DFT results

| Formula | Space group | System | Functional | Remark | Result |
|---|---|---|---|---|---|
| 4H-SiC | - | (N_i–Cl_C) defect complex, most favourable atomic arrangement for each defect charge | HSE06 | not checked against measurements | ΔE_form (+2% biaxial strain, (001) plane, q = -1, EF at VBM) -1255 meV |
| diamond cubic Si | - | (Se_Si–As_Si) defect complex, charge 0, spin 1/2, about C3v symmetry, nucleus: Si with 4 Si at 2.36 Å, 4.46 Å from the atom with the most spin, mean of 3 alike | DD-PBE0 on HSE06 geometries | probably depends on the cell's size | integrated spin magnetization in the atom's Voronoi volume 0.002 electrons |
| amorphous phase of In-Ga-Zn-O with 5:1:6 cation stoichiometry | - | O atom (bonded to 2 In and 2 Zn; 3.22 Å from the defect) at an O vacancy with one H 2.1 Å away (charge -1; as H on metal; the missing O was bonded to 2 In and 2 Zn; the metals nearest to the vacant site are In at 1.4 Å, Zn at 2.2 Å, Zn at 2.6 Å, Zn at 2.7 Å and In at 2.7 Å) | r2SCAN | such values missed their lab check; a learned potential made the glass; the structure isn't a minimum in HSE06; it may ionize in a larger cell; metals trap two of the electrons, and in HSE06 such forms are almost never as stable as charge +1 | ¹⁷O quadrupolar coupling constant C_Q 2.61 MHz; quadrupolar asymmetry 0.62 |
| amorphous ternary oxide containing indium and zinc in a mole ratio of 5 to 1 | - | O atom (neighbours In at 2.04 Å (which has 5 O), In at 2.08 Å (5 O), In at 2.20 Å (6 O)), defect-free, melt-quenched sample 5, broadened by 1 eV, energy scale aligned to the experimental peak of ZnO | r2SCAN with half a core hole | such values missed their lab check; a learned potential made the glass | oxygen K-edge photoabsorption onset (defined by σ reaching 0.25 Mb) 530.79 eV; intensity-weighted mean energy of the O K-edge absorption (528–548 eV) 538.43 eV; location of the 1st of 5 maxima in the O K-edge absorption cross-section 533.1 eV; photon energy of O K-edge absorption peak 2 of 5 536.8 eV; O K-edge photoabsorption peak location (no. 3 of 5) 538.9 eV; position of the 4th of 5 absorption peaks at the O K edge 543.6 eV |
| orthorhombic TiSi2 | No. 63 | freestanding nanowire (growth direction [001], diameter 0.78 nm), 12 atoms/cell, cell formula Ti4Si8 | PBEsol on rescaled r2SCAN geometries | - | max. site magnetic moment 0.80 μB; minimum atomic magnetic moment m_min (negative when opposite to the largest moment) -0.04 μB; sum of local magnetic moments per 12-atom cell 1.07 μB |
| freestanding (101)-oriented rutile GeO2 (P42/mnm) film 6 cation layers thick | - | 2 by 1 cell, top and bottom faces each with 2 × (peroxidic O added) per 46 Å² cell | one-shot HSE06 on r2SCAN+rVV10 orbitals and geometries | not checked against measurements; the k-mesh can miss a band edge | ionisation energy (mean of both faces) 8.54 eV; electron affinity E_vac − EC (avg. of both sides) 6.03 eV; calculated band gap (counting any surface states) 2.52 eV |
| N2O* → NO* + N* on Ru(0001) precovered with 5.9 CH3/nm² | - | surface cell area 1.02 nm² | rev-vdW-DF2 | - | length of the breaking N-N bond at the TS 1.71 Å; rigid-slab imaginary frequency at the first-order saddle point, given as a positive number 283 cm⁻¹; transition-state net Bader charge of the adsorbate -1.26 e; zero-point vibrational energy correction to the forward reaction barrier -0.02 eV |
| α-cristobalite SiO2(101) with 4.9 single silanols per nm² | - | band of the O-H stretch of weakly hydrogen-bonded OH bonded to Si (the highest in wavenumber of 3 such; 2 modes per cell) at the reacting site after the step Hf-O-H* + ZrCl4 → Hf-O-ZrCl3* + HCl (earlier: HfCl4 binds at O-H and loses Cl as HCl, then H2O replaces the grafted group's Cl with OH, releasing HCl (three times)), 1.6 nm² cell | PBEsol | such values missed their lab check in r2SCAN+rVV10; the product may have lower forms | mean harmonic wavenumber weighted by IR intensity 3610 cm⁻¹ |